{"formula": "21R-silicon carbide", "sg": "R3m", "case": "+0.75% uniaxial strain along [0001]", "measured": "unstrained SiC (21R, R3m): a = 3.08, c = 52.89 Å; unstrained SiC (4-layer polytype, P63mc): density 3.18 g/cm³ (ceramic, sintered, mixed 4H/6H, powder with 0.38 wt% O)", "xc": "GGA-PBEsol", "a-axis length [angstrom]": 3.079, "length of lattice vector c [angstrom]": 53.29, "mass density [g/cm³]": 3.196, "mean distance to the closest neighbouring atom [angstrom]": 1.888, "shortest C–neighbor distance in the first coordination shell [angstrom]": 1.887, "longest C bond length in the first coordination shell [angstrom]": 1.905}
{"formula": "Cu2NiCo", "sg": "Pmm2", "case": "+0.5% uniaxial strain along [001]", "xc": "GGA-PBE", "a-axis length [angstrom]": 2.487, "unit cell dimension b [angstrom]": 4.222, "length of lattice vector c [angstrom]": 4.384, "mass density [g/cm³]": 8.828, "mean distance to the closest neighbouring atom [angstrom]": 2.487, "shortest Co–neighbor distance in the first coordination shell [angstrom]": 2.487}
{"formula": "GaSc2Y2N5", "sg": "R3m", "case": "-2% biaxial strain in the (0001) plane", "xc": "GGA-PBEsol", "a-axis length [angstrom]": 3.197, "length of lattice vector c [angstrom]": 39.63, "mass density [g/cm³]": 5.787, "mean distance to the closest neighbouring atom [angstrom]": 2.243, "shortest N–neighbor distance in the first coordination shell [angstrom]": 2.173, "longest N bond length in the first coordination shell [angstrom]": 2.356}
{"formula": "YLiPCl", "sg": "R3m", "case": "+2.25% biaxial strain in the (0001) plane", "xc": "PBE+D3(BJ)", "a-axis length [angstrom]": 4.034, "length of lattice vector c [angstrom]": 18.61, "mass density [g/cm³]": 3.083, "mean distance to the closest neighbouring atom [angstrom]": 2.673, "shortest Li–neighbor distance in the first coordination shell [angstrom]": 2.554, "longest Li bond length in the first coordination shell [angstrom]": 2.554}